First-principles data

r2SCAN gives Y2Si3O3N4 melilite a crystal density of 4.30 g/cm^3, an energy relative to the most stable decomposition products of 26 meV per atom and a cohesive energy Ec of 6.50 eV/atom.
r²SCAN+U gives MnCr3O6 (space group P21, #4) (remark: the magnetic order is undecided) a total magnetic moment per atom of 0.1 Bohr magnetons per atom.
r2SCAN gives Zr3SiO8 (space group I-42m, #121) a modulus of rigidity of 40 GPa and an elastic modulus (E) of 114 GPa.
r2SCAN gives Sc2Al2Si3 (space group R-3m, #166) a compression modulus of 81 GPa.
r2SCAN predicts that Tl2WO6 (space group Pbcn, #60) has an O vacancy formation energy E_vac at the surface of -0.39 eV.
r2SCAN predicts that a (100) slab of W2O7 (space group I-4, #82) (remark: may be polar) has an E_surf of 0.8 J m-2.
r²SCAN+rVV10 predicts that Cs2PdSb2 (space group Cmcm, #63) has a formation energy of -0.5 eV/atom.
r²SCAN+U+rVV10 predicts that copper(II) nitrate (Cu(NO3)2) (space group I41/a, #88) has a formation energy of -0.4 eV/atom. Measurements on Cu(NO3)2 (orthorhombic) find a formation enthalpy of -302.9 kJ/mol.
r2SCAN predicts that RbTi5O8 (space group Pm, #6) (remark: the magnetic order is undecided) has a total magnetic moment per atom of 0.1 Bohr magnetons per atom.
r2SCAN gives a (42-3) slab of Sc2Zr3CoNi4Sn5 (space group C2, #5) an E_surf of 1.7 J m-2.
r2SCAN gives the (110) surface of MnRhB2 (space group Amm2) a work function Φ of 4.9 eV.
r2SCAN predicts that BeAl2GeO6 (space group Pnma, #62) has a formation energy of -2.8 eV/atom.
HSE06 gives pseudowollastonite-type YSiO2N (space group C2/c, #15) a calculated band gap of 5.7 eV.
r2SCAN gives a neutral oxygen vacancy in Si5As6O25 (space group R3, #146) (O-rich) a defect formation energy of 1.8 eV.
r2SCAN gives silver orthovanadate (Ag3VO4) (space group C2/c, #15) a crystal density of 6.30 g/cm^3, an energy relative to the most stable decomposition products of -49 meV per atom and a cohesive energy Ec of 4.33 eV/atom.
r²SCAN+rVV10 predicts that Cd2Sn2SbAs3 (space group C2, #5) has a formation energy of -0.1 eV/atom.
a search for hops corrected in HSE06 (with a learned potential, which alone relaxed some or all structures) gives gadolinium pyrosilicate (Gd2Si2O7) (space group C2/m, #12) (ion: H, by: interstitial, directions: 1) an Em (H_i, lowest-barrier path, HSE06) of 0.75 eV.
r²SCAN+rVV10 gives SrTh2SiBi2 (space group P-3m1, #164) a compression modulus of 59 GPa.
r2SCAN predicts that a (22-1) slab of Sr2GaMoO5N (space group Cc, #9) has an E_surf of 0.6 J m-2.
r2SCAN predicts that Li7Ti16N24 (space group Cmmm) has a compression modulus of 215 GPa.
HSE06 predicts that Ag2ZnSnTe2S2 (space group Fmm2, #42) has a calculated band gap of 0.2 eV.
r2SCAN gives a (0001) slab of Zr10Te11 (space group P3m1, #156) an E_surf of 0.1 J m-2.
r2SCAN predicts that W2NiRh2Ir3 (space group Amm2) has an average volume per atom of 14 Å³ per atom.
HSE06 with spin-orbit coupling where it matters, over all directions predicts that SrMgC4 (space group P42/nnm, #134) has a CBM effective mass of 1.01 m_0.